Simulation summary

Nb6RuPd [Pm-3], (110) surface, ending in half a plane of Nb over 2 Nb and RuPd by r²SCAN -> E_vac − E_F 3.91 eV
ZnCaGe (0001) [No. 187], outermost layer ZnGe, subsurface Ca, ZnGe and Ca by r²SCAN -> E_vac − E_F 4.98 eV
AlHg2AgTe4 [No. 121], point defect H_i by r2SCAN+rVV10 with HSE06 band edges -> trap level E_t − E_v (+1/-1) 0.79 eV, trap depth E_c − E_t (+1/-1) 0.18 eV
Ba2CrO4 [Pnma], (101) surface, ending in 2 O over Ba by r2SCAN+U -> surface energy per unit area 0.70 J/m²